DFT results

At the r²SCAN+rVV10 level, H2O adsorbed on low-cristobalite SiO2(101) with a surface Si–H density of 4.9 nm⁻² (molecular adsorbate, areal density 0.61 nm⁻²) shows a net Bader charge of the adsorbate of -0.01 e and a vacuum level shift upon adsorption of -0.15 eV.
At the RPBE level, an isolated Pd adatom on Mo(110) (prior to any reaction with the substrate) (remark: the same calculation in r2SCAN+rVV10 missed its lab check) shows a binding energy relative to the free atom (positive = bound) of 3.76 eV.
At the LDA level, Ba-doped tetragonal (P42/nmc) ZrO2 with Ba on 6.25% of cation sites and compensating vacancies on 3.12% of O sites (coherent with the (111) plane of the polar phase at +2% biaxial strain, in its own most stable orientation, one SQS supercell (Zr30Ba2O62)) (remark: not checked against measurements; the tetragonal cell is distorted, and is tetragonal only on average) shows an orientationally averaged ε_∞ of 5.45.
According to rev-vdW-DF2//r²SCAN+rVV10, the removal of one surface atom as C(g) on bare 2×1-reconstructed diamond(100), dimers symmetric, following oxygen adsorption to 1.0 × 10¹⁴ cm⁻² (surface unit cell of 1.01 nm²) (remark: not checked against measurements; an upper bound; its electronic state is in doubt; r2SCAN+rVV10's magnetism here may be an artefact) has an energy of removal at the most favourable site found, using surface ligands where any are needed of 7.53 eV.
According to ωB97M(2)//PBE0-D3(BJ), the gas-phase reaction Sc(MeCp)3 → Sc(MeCp)2 + MeCp (remark: not checked against measurements) has a bond dissociation enthalpy (BDE) at 298 K of 314.3 kJ/mol.
At the r2SCAN level, t-phase Hf0.5Zr0.5O2 (space group P42/nmc) with 12.5 cation% Ce (coherent with the (111) plane of the polar phase at 0% biaxial strain, in its own most stable orientation, one SQS supercell (Hf14Zr14Ce4O64)) (remark: not checked against measurements; the tetragonal cell is distorted, and is tetragonal only on average) shows a shortest axis of the pseudocubic unit cell of 5.128 angstrom, a length of the middle pseudocubic axis of 5.144 angstrom and a longest pseudocubic axis of 5.243 angstrom.
At the CCSD(T)//ωB97X-D3(BJ) level, the gas-phase ion-pair formation e⁻ + Ta(O)Me3 → Ta(O)Me2⁺ + CH3⁻ + e⁻ (remark: not checked against measurements) shows a thermochemical threshold at 0 K of 10.69 eV.
At the r²SCAN+rVV10 level, a (100) slab in vacuum with 4 cation layers cleaved from bulk α-PbO2-type TiO2 (space group Pbcn) (Miller indices referred to a 4.5 × 5.5 × 4.9 Å cell, clean surface) (remark: not checked against measurements) shows a layer-averaged cation Bader charge (cation layer 1 from the surface, mean of top and bottom) of 2.24 e and a layer-averaged cation Bader charge (cation layer 2 from the surface, mean of top and bottom) of 2.36 e.